First-principles data

When TbMn4Al8 (space group I4/mmm) is calculated with r²SCAN, the density is 4.91 g/cm³, the energy above competing phases is -9 meV/atom and the states at Fermi level is 0.30 per eV per atom. We ran r²SCAN on NaZnP (space group P4/nmm) and found that its volume is 18.5 Å³/atom. When SrBiSe2F (space group Pmn21) is calculated with r2SCAN+rVV10, the energy of formation is -1.98 eV/atom. We ran r2SCAN+rVV10 on Ag2CuTaTe4 (space group P-42m) and found that its bulk modulus is 27 GPa.